{"formula": "amorphous InGaZnO4 with a low mass density of 4.75 g cm⁻³", "case": "Ga atom (bonded to 4 O; 3.47 Å from the defect) at interstitial H (charge -1; as a hydroxyl; nearest metals Zn at 2.5 Å, In at 2.8 Å, Ga at 2.9 Å, In at 2.9 Å and Ga at 3.5 Å)", "xc": "r2SCAN meta-GGA", "remark": "not checked against measurements; a learned potential made the glass; it may ionize in a larger cell; metals trap two of the electrons, and in HSE06 such forms are almost never as stable as charge +1; includes a lasting rearrangement of the glass; without the cell's charged background, about 0.2 eV higher per unit of positive charge; with the core hole its sign may differ", "initial-state Ga 1s core-level shift (CLS) from the mean Ga binding energy in the defect-free film [eV]": -0.15, "initial-state chemical shift of the Ga 1s XPS binding energy from the same atom's defect-free value [eV]": 0.21}